Calculated properties

the gas-phase reaction Ru(OAc)2 → Ru(OAc) + OAc | a collision-limit estimate on PBE0-D3(BJ) (remark: not checked against measurements) | log10 of the upper-bound first-order rate constant (s⁻¹) in the high-pressure limit at 200 °C -27.6 | log10 of the upper-bound first-order rate constant (s⁻¹) in the high-pressure limit at 300 °C -19.2 | log10 of the upper-bound first-order rate constant (s⁻¹) in the high-pressure limit at 400 °C -13.3
the gas-phase reaction PBr2 → PBr + Br | a collision-limit estimate on r2SCAN-D4//PBE0-D3(BJ) (remark: not checked against measurements) | log10 of the upper-bound first-order rate constant (s⁻¹) in the high-pressure limit at 200 °C -14.0 | log10 of the upper-bound first-order rate constant (s⁻¹) in the high-pressure limit at 300 °C -8.9 | log10 of the upper-bound first-order rate constant (s⁻¹) in the high-pressure limit at 400 °C -5.2
gas-phase reaction ZrCp2(OtBu)2 → ZrCp2(OtBu) + OtBu | a collision-limit estimate on PBE0-D3(BJ) (remark: not checked against measurements) | log10 of the upper-bound first-order rate constant (s⁻¹) in the high-pressure limit at 200 °C -21.2 | log10 of the upper-bound first-order rate constant (s⁻¹) in the high-pressure limit at 300 °C -13.9 | log10 of the upper-bound first-order rate constant (s⁻¹) in the high-pressure limit at 400 °C -8.7
gas-phase reaction Ga(MeCp) → Ga + MeCp | a collision-limit estimate on PBE0-D3(BJ) (remark: not checked against measurements) | log10 of the upper-bound first-order rate constant (s⁻¹) in the high-pressure limit at 200 °C -20.0 | log10 of the upper-bound first-order rate constant (s⁻¹) in the high-pressure limit at 300 °C -13.5 | log10 of the upper-bound first-order rate constant (s⁻¹) in the high-pressure limit at 400 °C -9.0
gas-phase reaction ZnHF → ZnF + H | a collision-limit estimate on ωB97M(2)//PBE0-D3(BJ) (remark: not checked against measurements) | log10 of the upper-bound first-order rate constant (s⁻¹) in the high-pressure limit at 200 °C -21.0 | log10 of the upper-bound first-order rate constant (s⁻¹) in the high-pressure limit at 300 °C -14.5 | log10 of the upper-bound first-order rate constant (s⁻¹) in the high-pressure limit at 400 °C -9.8
gas-phase reaction Fe(Me-amd)2 → Fe(Me-amd) + Me-amd, Me-amd: N,N'-dimethylacetamidinato | a collision-limit estimate on PBE0-D3(BJ) (remark: not checked against measurements; a ground state's spin is unsure) | log10 of the upper-bound first-order rate constant (s⁻¹) in the high-pressure limit at 200 °C -23.0 | log10 of the upper-bound first-order rate constant (s⁻¹) in the high-pressure limit at 300 °C -15.6 | log10 of the upper-bound first-order rate constant (s⁻¹) in the high-pressure limit at 400 °C -10.3
gas-phase reaction SnH3(CF3) → SnH2(CF3) + H | a collision-limit estimate on ωB97M(2)//PBE0-D3(BJ) (remark: not checked against measurements) | log10 of the upper-bound first-order rate constant (s⁻¹) in the high-pressure limit at 200 °C -18.2 | log10 of the upper-bound first-order rate constant (s⁻¹) in the high-pressure limit at 300 °C -12.0 | log10 of the upper-bound first-order rate constant (s⁻¹) in the high-pressure limit at 400 °C -7.6
the gas-phase reaction WOCl4(OH2) → WOCl4 + H2O | a collision-limit estimate on PBE0-D3(BJ) (remark: not checked against measurements) | log10 of the upper-bound first-order rate constant (s⁻¹) in the high-pressure limit at 200 °C 10.7 | log10 of the upper-bound first-order rate constant (s⁻¹) in the high-pressure limit at 300 °C 11.6 | log10 of the upper-bound first-order rate constant (s⁻¹) in the high-pressure limit at 400 °C 12.3
gas-phase reaction RuCl3 → RuCl2 + Cl | a collision-limit estimate on CCSD(T)//PBE0-D3(BJ) (remark: not checked against measurements; spin-orbit coupling is treated only roughly; the program warned about an electronic state) | log10 of the upper-bound first-order rate constant (s⁻¹) in the high-pressure limit at 200 °C -7.9 | log10 of the upper-bound first-order rate constant (s⁻¹) in the high-pressure limit at 300 °C -3.8 | log10 of the upper-bound first-order rate constant (s⁻¹) in the high-pressure limit at 400 °C -1.0
the gas-phase reaction AuCl(PH3) → AuCl + PH3 | a collision-limit estimate on ωB97M-V//PBE0-D3(BJ) (remark: not checked against measurements) | log10 of the upper-bound first-order rate constant (s⁻¹) in the high-pressure limit at 200 °C -6.6 | log10 of the upper-bound first-order rate constant (s⁻¹) in the high-pressure limit at 300 °C -2.4 | log10 of the upper-bound first-order rate constant (s⁻¹) in the high-pressure limit at 400 °C 0.5
gas-phase reaction AlH2(SH) → AlH2 + SH | a collision-limit estimate on PBE0-D3(BJ) (remark: not checked against measurements) | log10 of the upper-bound first-order rate constant (s⁻¹) in the high-pressure limit at 200 °C -26.2 | log10 of the upper-bound first-order rate constant (s⁻¹) in the high-pressure limit at 300 °C -18.7 | log10 of the upper-bound first-order rate constant (s⁻¹) in the high-pressure limit at 400 °C -13.4
gas-phase reaction Hf(OMe)4(NH3) → Hf(OMe)4 + NH3 | a collision-limit estimate on r2SCAN-D4//PBE0-D3(BJ) (remark: not checked against measurements) | log10 of the upper-bound first-order rate constant (s⁻¹) in the high-pressure limit at 200 °C 9.9 | log10 of the upper-bound first-order rate constant (s⁻¹) in the high-pressure limit at 300 °C 11.0 | log10 of the upper-bound first-order rate constant (s⁻¹) in the high-pressure limit at 400 °C 11.7